DFT results

| crystal | case | functional | remark | result |
|---|---|---|---|---|
| 2H-tungsten disulphide | Cl on the S site (Cl_{S}) | r2SCAN+rVV10 with HSE06 band edges | a charge may not be stable; this method missed its lab check | lowest stable charge -1 e |
| β-Ga2O3 (space group C2/m) doped with 9.5×10²⁰ cm⁻³ Mo substituting for 2.5% of the Ga | neutral dopants periodically arranged on sites with 6-fold oxygen coordination, undoped lattice constants from r2SCAN, SOC omitted | LAK on r2SCAN geometries | not checked against measurements | mean energy of the majority-spin Mo d level in the conduction band (above the valence band edge) 6.57 eV; bottom of the majority-spin Mo d level in the conduction band (above the valence band edge) 6.41 eV; top of the majority-spin Mo d level in the conduction band (above the valence band edge) 6.88 eV; filling of the majority-spin Mo d level in the conduction band 0.0 %; share on Mo of the majority-spin Mo d level in the conduction band 32 % |
| RhCl2(ads) on CO-precovered Rh(211) with a CO areal density of 5.6 × 10^14 cm⁻² | 1.07 nm² surface supercell | optB88-vdW//rev-vdW-DF2 | the same calculation in rev-vdW-DF2 missed its lab check on clean surfaces | formation energy (against Rh(s), HCl(g) and H2(g)) -2.04 eV; change in adsorption energy from the clean surface (positive if weaker) 0.44 eV |
| SiCl4 on dehydrated amorphous SiO2 with strained, exposed Si and 1.4 free OH/nm² | undissociated, 0.69 molecules/nm² | ωB97M-V//r2SCAN+rVV10 | the same calculation in r2SCAN+rVV10 missed its lab check; one small patch, and a learned potential made the glass; the surface is metastable, as it has a lower form; at best metastable, as a reacted form is lower in r2SCAN+rVV10 | adsorption energy (negative if bound) -0.62 eV |
| gaseous Ti(OtBu)2 | name: bis(tert-butoxo)titanium | r2SCAN-D4//ωB97X-D3(BJ) | not checked against measurements | vertical ionization energy 6.32 eV; adiabatic ionization energy 5.96 eV; vertical electron affinity 0.35 eV; adiabatic electron affinity 0.41 eV; anion vertical detachment energy 0.43 eV |
| interstitial fluorine in amorphous indium gallium zinc oxide (In:Ga:Zn = 3:2:1) | site where it relaxes to a fluoride ion in the -1 charge state, F coordinated to In (2.05 Å) and Zn (2.12 Å), Fermi level at the CBM, relative to ½F2 | HISS | a learned potential made the glass; not checked against measurements; one site in one model | formation energy (charge -1) -3.31 eV |
| ruthenium (0001) surface with an ordered (2×2) oxygen adlayer in hcp hollows at 1/4 monolayer coverage | bis(ethylcyclopentadienyl)ruthenium adsorbed, 1.01 nm² surface unit cell | transition-state theory on rev-vdW-DF2//r2SCAN+rVV10 | not checked against measurements; crowded by its periodic images | Arrhenius activation energy of molecular desorption (250 °C) 1.13 eV; log10 of the rate constant of molecular desorption in s⁻¹ (150 °C) 4.4; log10 of the rate constant of molecular desorption in s⁻¹ (250 °C) 7.0; log10 of the rate constant of molecular desorption in s⁻¹ (350 °C) 8.7; log10 of the rate constant of molecular desorption in s⁻¹ (450 °C) 9.9 |
| reaction Pt(CH3)3(Cp)* → Pt(cyclo[CCHCHCHCH])(CH3)3* + H* on Si-terminated PtSi(011) (axes b < a < c) | - | r2SCAN+rVV10//rev-vdW-DF2 | the same calculation in rev-vdW-DF2 missed its lab check | activation barrier from the adsorbed reactant 0.65 eV; energy of the transition state relative to the gas-phase reactant -0.41 eV |
| non-crystalline Si3N4 with 4.3 surface NH2 and 4.3 surface NH per square nanometer | reaction [C5H7O2]* + Hf(OtBu)4 → OtBu* + [C5H7O2]Hf(OtBu)3 (Hf(OtBu)4 = tetrakis(tert-butoxo)hafnium) at a full inhibitor layer of acetylacetone (enol) (bound by Hacac + NH2* → C5H7O2* + NH3; 3.4 per nm²), 1.16 nm² surface unit cell | optB88-vdW//r2SCAN+rVV10 | not checked against measurements; from a constrained structure, not a true saddle; its edge-sharing tetrahedra may be unusually reactive; one patch of a glass that a learned potential made; the slab has a lower form | transition-state energy (relative to the separated reactants) 5.84 eV |
| H-elimination step SiH2N(C(CH3)(NCH3))(CH3)(ad) → SiHN(C(CH3)(NCH3))(CH3)(ad) + H(ad) on Co(0001) | - | harmonic transition-state theory on r2SCAN+rVV10//rev-vdW-DF2 | the same calculation in rev-vdW-DF2 missed its lab check on barriers | log10 of the forward rate constant in s⁻¹ (200 °C) 8.5; log10 of the forward rate constant in s⁻¹ (300 °C) 9.3; log10 of the forward rate constant in s⁻¹ (400 °C) 9.8; log10 of the backward rate constant in s⁻¹ (300 °C, per site at unit coverages) 8.4 |
| gallium(III) phosphide | F interstitial (F_{i}), q = -1, n_def = 1 × 10²⁰ cm⁻³, no scattering by free carriers | r2SCAN + T-matrix and Boltzmann transport | this method missed its lab check on dopants that give free carriers; the defect's scattering is probably a little low | lattice thermal conductivity at 300 K (free paths limited by boundaries to 20 nm) 6.24 W/(m K); lattice thermal conductivity at 300 K (free paths limited by boundaries to 100 nm) 13.4 W/(m K); lattice thermal conductivity at 300 K (free paths limited by boundaries to 1000 nm) 26.9 W/(m K) |
| the reaction CHNH2* → CNH2* + H* on Si-terminated tetragonal MoSi2(112) | - | harmonic transition-state theory on optB88-vdW//rev-vdW-DF2 | the same calculation in rev-vdW-DF2 missed its lab check on barriers; the surface itself rearranges | log10 of the forward rate constant in s⁻¹ (200 °C) 4.3; log10 of the forward rate constant in s⁻¹ (300 °C) 5.9; log10 of the forward rate constant in s⁻¹ (400 °C) 7.1 |